First-principles data

HSE06 predicts that an O atom (bonded to 2 Si at 1.62 to 1.63 Å and 1 Zr at 2.73 Å; 3.8 Å from the defect's centre; 0.7 Å into the amorphous SiO2 from the interface) at interstitial H (charge -1; 0.4 Å into the amorphous SiO2 from the interface) in a stack of all-amorphous ZrO2-on-SiO2 stack (remark: one small model of the interface; includes a wider rearrangement of the stack) has a q_IAO(O) in the ground state of -0.92 e. HSE06 predicts that an O atom (bonded to 1 Ga at 1.82 Å, 1 Zn at 1.98 Å and 1 In at 2.08 Å; 1.6 Å from the defect's centre; 3.0 Å into the amorphous InGa3Zn2O8 from the interface) at interstitial H (charge +1; 1.6 Å into the amorphous InGa3Zn2O8 from the interface) in a stack of all-amorphous Al2O3-on-InGa3Zn2O8 stack (remark: one small model of the interface) has a q_IAO(O) in the ground state of -0.92 e. HSE06 on HSE06+D3(BJ) geometries predicts that an O atom (bonded to 3 Hf at 2.04 to 2.51 Å; 1.9 Å from the defect's centre; 2.8 Å into the amorphous HfO2 from the interface) at an O vacancy (charge +2; 2.1 Å into the amorphous HfO2 from the interface) in a stack of amorphous HfO2 on monolayer WS2 (remark: one small model of the interface; includes a wider rearrangement of the stack) has a q_IAO(O) in the ground state of -0.81 e. HSE06 gives an O atom (bonded to 1 Zn at 2.03 Å and 2 In at 2.09 to 2.10 Å; 2.6 Å from the defect's centre; 3.1 Å into the amorphous InGaZnO4 from the interface) at a Ga vacancy with added H (charge 0; 1.3 Å into the amorphous InGaZnO4 from the interface) in a stack of amorphous SiO2 on amorphous InGaZnO4 (model 2) (remark: one small model of the interface; includes a wider rearrangement of the stack; atoms move off their sites) a q_IAO(O) in the ground state of -0.96 e. HSE06 predicts that an O atom (bonded to 1 O at 1.44 Å and 1 Si at 1.65 Å with an angle of 100°; bonded to the added O; 3.9 Å into the amorphous SiO2 from the interface) at an O dangling bond (backed by one Si) with added OH (charge 0; 3.0 Å into the amorphous SiO2 from the interface) in a stack of SiO2 on Si(001) (remark: one small model of the interface) has a q_IAO(O) in the ground state of -0.50 e. HSE06 gives an O atom (bonded to 2 Si at 1.62 to 1.66 Å with an angle of 142°; 3.3 Å from the defect's centre; 0.9 Å into the amorphous SiO2 from the interface) at a Si dangling bond (backed by three Si, a centre of the Pb family) (charge 0; spin moment 1 μB; 0.8 Å into the Si0.75Ge0.25 from the interface) in a stack of SiO2 on strained Si0.75Ge0.25(110) lattice-matched in plane to Si (remark: one small model of the interface) a q_IAO(O) in the ground state of -0.90 e. HSE06 predicts that an O atom (bonded to 1 O at 1.44 Å, 1 In at 2.13 Å and 1 Hf at 2.34 Å; bonded to the added In; 1.3 Å into the amorphous HfO2 from the interface) at In on Hf's site (charge +1; 0.6 Å into the amorphous HfO2 from the interface) in a stack of all-amorphous HfO2-on-InGaZn4O7 stack (remark: one small model of the interface; includes a wider rearrangement of the stack) has a q_IAO(O) in the ground state of -0.48 e. HSE06 predicts that an O atom (bonded to 3 Hf at 2.02 to 2.09 Å; 2.5 Å from the defect's centre; 3.3 Å into the monoclinic HfO2 from the interface) at an O vacancy (charge -1; spin moment 1 μB; 2.5 Å into the monoclinic HfO2 from the interface) in a stack of monoclinic HfO2(001) slab supported on non-crystalline SiO2 (remark: one small model of the interface) has a q_IAO(O) in the ground state of -0.71 e.